[LDA (VWN)] Mg3ZnS2O2 (Cmmm) (remark: doubtful: it includes the strain energy of another functional's geometry): mixing energy relative to Mg3ZnO4 and Mg3ZnS4 in the Cmmm structure = 340.7 meV per atom